Computed values

the gas-phase ion-pair formation e⁻ + Ge(vinyl)3 → Ge(vinyl)2⁺ + C2H3⁻ + e⁻
functional: CCSD(T)//ωB97X-D3(BJ)
remark: not checked against measurements
0 K thermochemical limit for the reaction: 9.62 eV

gas-phase ion-pair formation e⁻ + CoCp(chd) → CoCp⁻ + chd⁺ + e⁻, chd: 1,3-cyclohexadiene
functional: PBE0-D3(BJ)//ωB97X-D3(BJ)
remark: not checked against measurements; the double hybrid and the other functionals disagree; a structure keeps a stray imaginary mode
0 K thermochemical limit for the reaction: 9.38 eV

gas-phase dissociative ionization e⁻ + LaCl2(OiPr) → LaCl(OiPr)⁺ + Cl + 2 e⁻
functional: CCSD(T)//ωB97X-D3(BJ)
remark: not checked against measurements
0 K thermochemical limit for the reaction: 10.48 eV

gas-phase dissociative electron attachment e⁻ + YCl3(PMe3) → YCl3⁻ + PMe3
functional: PBE0-D3(BJ)//ωB97X-D3(BJ)
remark: not checked against measurements
0 K thermochemical limit for the reaction: 0.01 eV

gas-phase ion-pair formation e⁻ + Pd(OH)(dmap) → Pd(dmap)⁺ + OH⁻ + e⁻, dmap: 1-dimethylamino-2-propoxo
functional: r2SCAN-D4//ωB97X-D3(BJ)
remark: not checked against measurements
0 K thermochemical limit for the reaction: 8.02 eV

the gas-phase dissociative ionization e⁻ + PMe2(OiPr) → PMe2 + OiPr⁺ (rearranged) + 2 e⁻
functional: ωB97M-V//ωB97X-D3(BJ)
remark: not checked against measurements
0 K thermochemical limit for the reaction: 9.26 eV

gas-phase dissociative electron attachment e⁻ + NbF5(NCMe) → NbF4(NCMe)⁻ (rearranged) + F, NCMe: acetonitrile
functional: PBE0-D3(BJ)//ωB97X-D3(BJ)
remark: not checked against measurements
0 K thermochemical limit for the reaction: 2.90 eV

gas-phase dissociative electron attachment e⁻ + Mg(EtCp)F → MgF⁻ + EtCp
functional: B2GP-PLYP-D3(BJ)//ωB97X-D3(BJ)
remark: not checked against measurements
0 K thermochemical limit for the reaction: 2.19 eV

gas-phase ion-pair formation e⁻ + ScCl2(OtBu) → ScCl2⁻ + OtBu⁺ (rearranged) + e⁻
functional: PBE0-D3(BJ)//ωB97X-D3(BJ)
remark: not checked against measurements
0 K thermochemical limit for the reaction: 9.53 eV

gas-phase dissociative electron attachment e⁻ + MnCp(CO)2(PH3) → Mn(CO)2(PH3)⁻ + Cp
functional: r2SCAN-D4//ωB97X-D3(BJ)
remark: not checked against measurements; the double hybrid and the other functionals disagree
0 K thermochemical limit for the reaction: 3.57 eV

O⁻ formation from gaseous ReO2Cl3 by electron-induced ion-pair dissociation, leaving ReOCl3⁺
functional: CCSD(T)//ωB97X-D3(BJ)
remark: not checked against measurements; some of this molecule's thresholds have a large triples correction
0 K thermochemical limit for the reaction: 12.12 eV

the gas-phase dissociative ionization e⁻ + VCl3(NEt2) → VCl2(NEt2) + Cl⁺ + 2 e⁻
functional: ωB97M-V//ωB97X-D3(BJ)
remark: not checked against measurements; a structure keeps a stray imaginary mode
0 K thermochemical limit for the reaction: 16.12 eV

the gas-phase dissociative electron attachment e⁻ + ScCl2(OSiMe3) → ScCl2⁻ + OSiMe3
functional: CCSD(T)//ωB97X-D3(BJ)
remark: not checked against measurements; spin-contaminated
0 K thermochemical limit for the reaction: 4.55 eV

gas-phase ion-pair formation e⁻ + CrO2(OH)(OiPr) → CrO(OH)(OiPr)⁺ + O⁻ + e⁻
functional: B2GP-PLYP-D3(BJ)//ωB97X-D3(BJ)
remark: not checked against measurements; the double hybrid and the other functionals disagree; spin-contaminated
0 K thermochemical limit for the reaction: 14.02 eV

non-attaching electron-impact ion-pair formation W(CO)4(py) → W(CO)4⁻ + pyridine⁺ in the gas phase, py: pyridine
functional: B2GP-PLYP-D3(BJ)//ωB97X-D3(BJ)
remark: not checked against measurements
0 K thermochemical limit for the reaction: 9.10 eV

gas-phase dissociative electron attachment e⁻ + CoCp(CO)(NCMe) → CoCp(NCMe)⁻ + CO, NCMe: acetonitrile
functional: PBE0-D3(BJ)//ωB97X-D3(BJ)
remark: not checked against measurements; a ground state's spin is unsure
0 K thermochemical limit for the reaction: 0.17 eV